Computed values

HSE06-D3(BJ)//r²SCAN+rVV10 run on clean Si(001)-2×1 with +1.5% in-plane biaxial strain, neutral Pb atom on Si's site, 2.44 nm² cell (remark: r2SCAN+rVV10 missed its lab check) finished: segregation energy to the first (top) atomic layer from the 9th (negative = energetically favored) = -1.54 eV, E(layer 2) − E(layer 9) = -0.38 eV, ΔE(9→3) between dimer rows, negative when favorable = -0.41 eV, E(layer 4, between dimer rows) − E(layer 9) = -0.31 eV, E_seg, 9th → 4th layer, under a dimer row (negative if favorable) = 0.18 eV, E_seg(9→6), negative = favourable = -0.02 eV
HSE06-D3(BJ)//r²SCAN+rVV10 run on hydrogen-passivated silicon (001) 2×1 surface at +1.5% strain parallel to the surface, neutral Bi atom on Si's site, 2.44 nm² cell (remark: r2SCAN+rVV10 missed its lab check; its electronic state is in doubt) finished: segregation energy to the first (top) atomic layer from the 9th (negative = energetically favored) = 0.41 eV, E(layer 2) − E(layer 9) = -0.17 eV, ΔE(9→3) between dimer rows, negative when favorable = -0.18 eV, ΔE(9→3) under a dimer row, negative when favorable = 0.14 eV, E(layer 4, between dimer rows) − E(layer 9) = -0.12 eV, E_seg, 9th → 4th layer, under a dimer row (negative if favorable) = 0.21 eV